Simulation summary

HISS predicts that a two-dimensional structure of titanium manganese telluride (Ti$_{2}$MnTe$_{6}$) (space group C2/m, monoclinic) (1L) (remark: doubtful: this k-mesh is coarse for a metal) has a work function of 5.15 eV. r2SCAN gives a (010)-oriented surface of Sr-Mg-In compound SrMg$_{5}$In$_{6}$ (space group Cmmm, orthorhombic) (7.1 Å thick film) a work function of 3.88 eV. r2SCAN predicts that a (001)-cut slab of rhodium boride (Rh$_{2}$B) (approximately 8 Å thick, with Ru on the outermost Rh sites) has a work function of 5.02 eV. PBEsol gives the (001) surface of YRuO4 (space group P21/c) (7.2 Å film) a work function of 4.60 eV. PBEsol predicts that the (001) surface of NiCu2Sn4 (space group C2/m) (15.4 Å film) has a work function of 4.19 eV. PBEsol gives the Bi$_{\mathrm{Sn}}$ defect in a sheet of Sn$_{2}$GeS$_{2}$Se$_{4}$ (dopant: Bi, 16.7%) a work function of 5.97 eV. r2SCAN gives a (110)-cut slab of Sr-Mg compound Sr$_{4}$Mg$_{3}$ (approximately 9 Å thick, with Al on the outermost Mg sites) a work function of 2.56 eV. HISS predicts that a (10$\bar{1}$0)-oriented surface of titanium indium nitride (Ti$_{2}$InN) (space group P6$_{3}$/mmc, hexagonal) (5.3 Å thick film) has a work function of 4.09 eV. r2SCAN+SOC predicts that a (101)-oriented surface of barium ruthenium phosphide (BaRuP) (space group P4/nmm, tetragonal) (11.2 Å thick film) has a work function of 3.10 eV. PBEsol gives a (11$\bar{2}$0)-oriented surface of vanadium silver sulfide (V$_{3}$AgS$_{6}$) (space group R$\bar{3}$, rhombohedral) (8.2 Å thick film) a work function of 5.64 eV. LDA gives the (10-11) surface of Co2AgSn4 (space group R-3m) (3.6 Å film) a work function of 4.35 eV. SOGGA gives a (101)-oriented surface of zirconium nickel germanide (ZrNi$_{2}$Ge$_{3}$) (space group I4/mmm, tetragonal) (7.7 Å thick film) a work function of 4.70 eV.